Simulation summary

* nickel impurity at the CSL Σ5 (210)[001] symmetric tilt boundary in fcc aluminum, lowest-energy interstitial site, one solute atom per 0.89 nm²: r²SCAN (remark: this method missed its lab check; may depend on the cell's size) dopant or impurity segregation energy, bulk Al substitutional site as zero (negative if trapped) -0.99 eV